Calculated properties

| Crystal | Space group | Case | Method | Remark | Result |
|---|---|---|---|---|---|
| Al0.25Sc0.75F3 | #167 | random-alloy phase | HSE06 | - | calculated E_gap 8.9 eV |
| triclinic Ba(PF6)F | #2 | O_F defect, lattice site 2i, frac. coords [0.4, 0.69, 0.25] | r2SCAN with HSE06 band edges | - | number of unpaired electrons per defect of charge +1 0.00; number of unpaired electrons per defect of charge 0 1; number of unpaired electrons per defect of charge -1 0.00 |
| rhombohedral Pt2Te3 | #166 | v_Pt^{×} defect, Wyckoff position 6c at (0, 0, 0.15), Pt-rich limit | r2SCAN+rVV10 | - | formation energy before relaxation 2.42 eV; change in net magnetic moment 0.0 μB |
| inverse perovskite Sr3PbO | - | (111) slab, top layer half a plane of O, then Sr3Pb | r2SCAN+rVV10 | - | mean tensile surface stress (τ11 + τ22)/2 -0.4 N/m |
| orthorhombic MnIr3Al4 | #47 | (010) slab, top layer Ir2Al2, then MnIrAl2 and, on the other side, top layer MnIrAl2, then Ir2Al2 | r²SCAN | - | γ_avg 1.67 J m-2; mean surface stress (fxx + fyy)/2 (tension positive) 3.4 N/m |
| hexagonal Ba2Zn2Bi2O | #194 | (10-11) slab, top layer half a plane of Ba, then Bi | r2SCAN+rVV10 | - | specific surface energy 1.0 J m-2 |
| monoclinic Ag2Cr2GeS6 | #12 | (010) slab, top layer half a plane of GeS2, then AgCr, from the bulk band edges | HSE06 | - | VBM depth below vacuum 6.8 eV |
| rhombohedral SnSb2Te4 | #166 | v_Sb defect, under the most favorable growth conditions for the defect | r2SCAN+rVV10 with HSE06 band edges | - | formation energy at the VBM for charge state 0 0.25 eV; formation energy at the VBM for charge state -1 0.25 eV; formation energy at the VBM for charge state -2 0.26 eV; formation energy at the VBM for charge state -3 0.27 eV |
| orthorhombic SrCaSn2O6 | #31 | (100) slab, top layer SrCaO2, then 2 O and, on the other side, top layer 2 O, then 2 Sn | r²SCAN | - | γ_avg 1.34 J m-2; filled surface-state level above Ev 0.15 eV; depth of empty surface states below the conduction band minimum 0.96 eV; mean surface stress (fxx + fyy)/2 (tension positive) 1.9 N/m |
| tetragonal In2MoO6 | #136 | v_Mo defect | r2SCAN with HSE06 band edges | further charges may be stable | number of unpaired electrons per defect of charge +4 0.00; number of unpaired electrons per defect of charge +3 1; number of unpaired electrons per defect of charge +1 1; number of unpaired electrons per defect of charge 0 2; number of unpaired electrons per defect of charge -5 1; number of unpaired electrons per defect of charge -6 0.00 |
| CuN3 | I41/amd | (100) surface, ending in N over CuN, from the bulk band edges | HSE06 | - | VBM depth below vacuum 5.6 eV |
| baddeleyite titania | - | vanadium dopant on a Ti site, under the most favorable growth conditions for the defect | r2SCAN with HSE06 band edges | - | formation energy at the VBM for charge state +1 -1.53 eV; formation energy at the VBM for charge state 0 0.45 eV; formation energy at the VBM for charge state -1 3.02 eV |
| cubic TaRuAs | #216 | v_As defect | HSE06 | - | charge-state transition level (1+/0) referenced to the VBM 0.78 eV; charge-state transition level (1+/0) under the CBM 0.55 eV; charge-state transition level (0/1-) referenced to the VBM 0.88 eV; charge-state transition level (0/1-) under the CBM 0.45 eV; charge-state transition level (1-/2-) referenced to the VBM 1.05 eV; charge-state transition level (1-/2-) under the CBM 0.28 eV |
| marcasite iron disulphide | - | N_S defect, under the most favorable growth conditions for the defect | r2SCAN with HSE06 band edges | - | defect formation enthalpy with the Fermi energy at midgap 3.10 eV |
| tetragonal YPd2Ge2 | #139 | Ti at infinite dilution | r²SCAN | it replaces Pd | enthalpy of dissolution per solute atom at saturation 0.58 eV; change in volume on solute incorporation 2.9 Å³ per solute atom |
| orthorhombic Sc2NiIrAl4 | #38 | (100) slab, top layer Al, then ScNi and, on the other side, top layer Al, then ScIr | r²SCAN | - | γ_avg 1.86 J m-2; mean surface stress (fxx + fyy)/2 (tension positive) 1.7 N/m |
| orthorhombic copper diselenide | #58 | (100) slab, top layer Se, then Cu | r²SCAN | - | specific surface energy 0.5 J m-2 |
| monoclinic Ba2GeAs2 | #14 | (001) slab, top layer Ge, then Ba, from the bulk band edges | r2SCAN+rVV10 | - | conduction band minimum below the vacuum level 2.6 eV |
| LaPd2Ga0.5Sb1.5 | P4/nmm | random alloy | r²SCAN | - | ΔHf -0.9 eV atom⁻¹ |
| SrMnCuGe2 | I-4m2 | (001) surface, ending in half a plane of Sr over Ge | r²SCAN | - | E_vac − EF 2.0 eV |
| zinc blende magnesium selenide | - | Li_Mg defect, under the most favorable growth conditions for the defect | r2SCAN+rVV10 with HSE06 band edges | further charges may be stable | defect formation enthalpy with the Fermi energy at midgap 0.39 eV |
| rhombohedral Ba8Pd3Cu | #166 | - | r2SCAN+rVV10 | - | exfoliation energy per unit area 32.9 meV/Å^2; per-atom exfoliation energy 202 meV per atom; monolayer density of states at the Fermi level 0.78 per eV per atom; monolayer work function 2.53 eV; monolayer total magnetic moment 1.3 μB per formula unit |
| tetragonal perovskite lead titanium oxide | - | N_O defect, Wyckoff position 2c at (0.5, 0, 0.35) | r2SCAN with HSE06 band edges | - | emission bandwidth at 300 K for electron capture by a center of charge 0 0.61 eV |
| monoclinic Rh3Te4 | #12 | (100) slab, top layer half a plane of Rh, then Te | r²SCAN | - | mean tensile surface stress (τ11 + τ22)/2 0.9 N/m |